Computed values

crystal; functional; remark; log10 of the forward rate constant in s⁻¹ (200 °C); log10 of the forward rate constant in s⁻¹ (300 °C); log10 of the forward rate constant in s⁻¹ (400 °C)
detachment of the CCH2CH2CHCHCH2CH2CH ring from Ru(cyclo[CCH2CH2CHCHCH2CH2CH])(CO)3* on Ru(0001), with the ring and Ru(CO)3 both remaining adsorbed; harmonic transition-state theory on rev-vdW-DF2; "this method missed its lab check on barriers; a ligand is bound by another atom than usual; the saddle is mainly another motion than the bond's breaking"; 11.8; 11.9; 12.0